Calculated properties

Lu6WO12 (space group R-3), Zr on Lu's site by hybrid DFT (HSE06) (remark: further charges may be stable) -> transition level above valence band (+1/0) 3.35 eV, transition level below conduction band (+1/0) 0.96 eV
tetragonal MgHgCd2S4 (space group I-42m), S monovacancy by DD-RSH-CAM -> transition level above valence band (+2/0) 1.65 eV, transition level below conduction band (+2/0) 1.14 eV
α-Al2O3 (space group R-3c), C on Al's site next to C on O's site by PBE0 (remark: the host may rearrange around C_Al–C_O(+4); a level of C_Al–C_O may be missing) -> transition level above valence band (+4/+3) 1.85 eV
CuZn2AlS4 (space group I-42m), S vacancy by hybrid DFT (HSE06) -> transition level above valence band (+2/0) 0.93 eV, transition level below conduction band (+2/0) 2.15 eV, transition level above valence band (0/-1) 2.45 eV, transition level below conduction band (0/-1) 0.63 eV, transition level above valence band (-1/-2) 2.96 eV, transition level below conduction band (-1/-2) 0.12 eV
monoclinic Rb2NaAl6F21 (space group C2), Si replacing Al, crystallographic site 4c, frac. coords. [0.19, 0.22, 0.31] by hybrid DFT (HSE06) (remark: By its imaginary polar vibration the perfect crystal would distort at 0 K, and these numbers are for the undistorted form) -> transition level above valence band (+1/-1) 7.95 eV, transition level below conduction band (+1/-1) 1.62 eV
trigonal MgZnO2 (space group P3m1), Al replacing Mg by DD-RSH-CAM -> transition level above valence band (+1/0) 5.36 eV, transition level below conduction band (+1/0) 0.08 eV
Pb3GeO5 (space group P21), F on O's site, site 2a at 0.12 0.69 0.89 by hybrid DFT (HSE06) -> transition level above valence band (+1/-1) 2.88 eV, transition level below conduction band (+1/-1) 0.43 eV
α-yttrium sulfide fluoride (space group P4/nmm), S monovacancy by hybrid DFT (HSE06) (remark: further charges may be stable) -> transition level above valence band (+2/+1) 2.19 eV, transition level below conduction band (+2/+1) 0.09 eV, transition level above valence band (+1/0) 2.26 eV, transition level below conduction band (+1/0) 0.02 eV